DFT results

When trigonal GaAlNSb (space group No. 156) is calculated with DFT-HSE06 (remark: without LO-TO splitting), the top zone-centre optical mode is 757 cm-1.